Simulation summary

Task: estimate the PET-OMat-S+D3(BJ) (machine-learned potential) result for Sc<sub>2</sub>S<sub>2</sub>Se in #166 (remark: without LO-TO splitting).
Answer: highest zone-center phonon frequency 351 cm⁻¹

Task: estimate the DFT-HSE06 result for GeAs<sub>4</sub>STe<sub>6</sub> in #164.
Answer: computed smallest direct gap 0.588 eV

Task: estimate the HISS result for SnPtS2Se2 in C2.
Answer: computed band gap 0.57 eV

Task: estimate the PET-OMat-S (machine-learned potential) result for MoCo8 in I4/mmm.
Answer: shear modulus (Hill average) 95.94 GPa, Young's modulus (Hill average) 243.7 GPa, elastic constant C11 338.1 GPa, elastic constant C12 46.79 GPa, elastic constant C13 141.8 GPa and elastic constant C33 252.2 GPa

Q: What does optPBE-vdW give for Cd2OS in P3m1 (at 2 GPa)?
A: The lowest optical phonon at the zone centre (negative if imaginary) is 37.88 cm⁻¹.

Q: What does DFT-HSE06 give for KLiCu<sub>2</sub>Br<sub>4</sub> in #23 (-1% uniaxial strain along [010]) (remark: without LO-TO splitting)?
A: The highest zone-center phonon frequency is 299 cm⁻¹.

Q: What does PET-OMAD-S (machine-learned potential) give for SrMgCu2Cd2 in P-3m1?
A: The lowest optical phonon at the zone centre (negative if imaginary) is 61.10 cm⁻¹.

Task: estimate the PET-OMAD-S (machine-learned potential) result for Mg<sub>2</sub>SnPbS<sub>2</sub>Se<sub>2</sub> in #8 (-1% uniaxial strain along [001]).
Answer: volume 22.4 Å³ per atom

Q: What does DFT-PBEsol give for La<sub>2</sub>GaSi<sub>2</sub> in #127 (on the lattice of Y2GaSi2)?
A: The resistivity at 300 K is 50.1 μΩ cm.

Task: estimate the BEEF-vdW result for ZrHfAlC in P-3m1.
Answer: volume 17.0 Å³ per atom

Q: What does DFT-PBEsol give for HgCd<sub>4</sub>SSe<sub>4</sub> in #44 (remark: doubtful: the gap is so narrow that the bands may be inverted)?
A: The hole mass (harmonic mean over directions) is 0.091 m_e.

Task: estimate the EAM (force field) result for TiNi<sub>4</sub> in #87.
Answer: volume 11.9 Å³ per atom